DFT results

With rev-vdW-DF2//PBE0-D3(BJ), we obtain for the gas-phase reaction CH2CCHCHCHCCH → CHCCHCCHCCH + H2 (remark: not checked against measurements) a reaction enthalpy ΔrH at T = 298 K of 202.7 kJ/mol.

Calculations on a Zn atom (bonded to 5 O; 3.97 Å from the defect) at an O vacancy (charge 0; the missing O was bonded to 1 In and 2 Ga; nearest metals Ga at 1.6 Å, In at 1.9 Å, Ga at 2.4 Å, Zn at 2.8 Å and In at 3.6 Å) in a-InGaZnO (In:Ga:Zn = 1:2:1) with LAK on r2SCAN geometries (remark: such values missed their lab check; a learned potential made the glass) yield a zinc-67 quadrupolar coupling C_Q of 12.3 MHz.

With r2SCAN+rVV10, we obtain for an individual Pt adatom on Cu(110) at +3% (tensile) in-plane biaxial strain a nearest-neighbour distance to Cu at the saddle point for the most facile hop of 2.39 angstrom, a saddle-point height over the outermost atom of the clean surface, lowest-energy hopping path of 1.13 angstrom, a q_Bader(TS), lowest-barrier hop of -0.59 e and a magnitude of the Hirshfeld atomic spin population N↑ − N↓ of the adatom at the easiest hop's saddle point of 0.00 μB.

Calculations on a complex of a substitutional B impurity at the C site and a substitutional Cl impurity at the C site in 4H-carborundum (4H, q = -2, C1 defect symmetry) with PBEsol at r2SCAN's lattice yield an average distance between the defect B atom and 4 neighboring Si atoms of 1.898 angstrom.

With r2SCAN+rVV10, we obtain for B1-phase ZnO with Li occupying 25% and Ga occupying 25% of cation sites (fully relaxed Zn24Li12Ga12O48 supercell, one special quasi-random structure) a Bader charge of Zn (average) of 1.33 e, a Bader charge of Ga (average) of 1.96 e, a Bader charge of Li (average) of 0.90 e and a Bader charge of O (average) of -1.38 e.

With RPBE, we obtain for Ti at the Ir(111)/β-Si3N4(0001) coincidence interface (interfacial solute density of one atom per 1.60 nm², 25:3 surface cells in coincidence at 30°, Si3N4 side strained by 3.2% and 3.2%) (remark: the same calculation in r2SCAN missed its lab check; an idealized interface, with no sites tried inside the Si3N4; the fracture surfaces are metastable; includes a transfer of charge that parted faces wouldn't have) an effect of solute on work of separation, per solute atom, Rice-Wang (positive = cohesion-enhancing, negative = embrittling), Si3N4-side fracture surface carrying the solute of 2.52 eV.

Calculations on an O atom (neighbours Ga at 1.83 Å (which has 2 O), Zn at 1.87 Å (3 O), Zn at 1.98 Å (4 O); 2.76 Å from the defect) at an O vacancy holding one H (charge 0; as H on metal; the missing O was bonded to 2 Ga and 1 Zn; nearest metals Ga at 2.1 Å, Ga at 2.5 Å, Zn at 2.7 Å, Ga at 3.4 Å and In at 3.4 Å) in low-density amorphous InGaZnO4 (5.24 g/cm³) with r2SCAN (remark: not checked against measurements; a learned potential made the glass; this form is never the stable one in HSE06) yield a ¹⁷O isotropic hyperfine coupling constant of -68.0 MHz, a principal ¹⁷O hyperfine coupling constant of smallest magnitude of -50.0 MHz, a principal value of A(¹⁷O) with the second-largest magnitude of -51.0 MHz and a ¹⁷O hyperfine tensor eigenvalue of greatest magnitude of -104 MHz.

With r2SCAN on HSE06 geometries, we obtain for P on In's site next to a vacancy of In in zinc-blende InP (F-43m) (charge 0, spin 1/2, about Cs symmetry, nucleus: P with 3 In at 2.55 to 2.56 Å, with the most spin) (remark: a lower, rearranged state exists; the isotropic part lacks core polarization) an A_iso(³¹P) of 375 MHz and a ³¹P dipolar HFC A_dip (A∥ = A_iso + 2A_dip) of 224 MHz.

Calculations on interstitial Fe in In3AlAs4 (P-43m) (an ordered alloy) with r2SCAN+rVV10 with HSE06 band edges (remark: a lower state may be missing; a further charge may be stable) yield a max. stable charge state q of 2 e and a minimum stable charge state of 0.00 e.

Calculations on an N atom (bonded to 2 C and Hf) of intact adsorbed Hf(NEt2)4 on adsorbate-free Mo(110) (adsorbed at a surface density of 0.65 × 10¹⁴ per cm²) with RPBE ΔSCF on r2SCAN+rVV10 geometries (remark: its lab check passed, but had no case like this; the hole is probably overscreened in this small cell; a charge-transfer final state, so the main line may lie higher) yield a N 1s core-level binding energy relative to EF (calibrated against one experimental peak) of 397.99 eV.

With PBE0-D3(BJ)/SMD//B3LYP-D4, we obtain for the aqueous cleavage of the Ge-Ge bond of Ge(OH)2-Ge on an edge of a ten-atom cage cut from germanium and capped with H, as on a (100) face (a cluster model of germanium) by HF2⁻ (3 further explicit waters, etchant at 1 mol/L, associative path) (remark: this method missed its lab check) a complexation free energy at 25 °C (reactant complex minus separated reactants) of 16.3 kJ/mol, a G_rel of the Ge–F bond-forming, H-transfer transition state TS1 (25 °C, zero at separated reactants) of 51.8 kJ/mol, a free energy of intermediate 1 (adduct) at 25 °C with respect to the separated reactants of 44.9 kJ/mol, a ΔG‡ measured from the separated reactants at 25 °C (TS2: Ge–Ge scission and H transfer) of 106.9 kJ/mol, a ΔG of the second intermediate vs. separated reactants (bond broken, new group bound to the center, 25 °C) of 97.8 kJ/mol and a ΔG(separated reactants → TS3) at 25 °C with 2 H transfers in TS3 of 113.1 kJ/mol.

With ωB97M-V//ωB97X-D3(BJ), we obtain for the reactant complex of the gas-phase ligand exchange RhCl3 + Al(N(CH3)2)3 → Rh(N(CH3)2)Cl2 + Al(N(CH3)2)2Cl (multiplicity = 1) (remark: not checked against measurements; a ground state's spin is unsure) a H − H(separated reactants) at 298 K of -142.0 kJ/mol.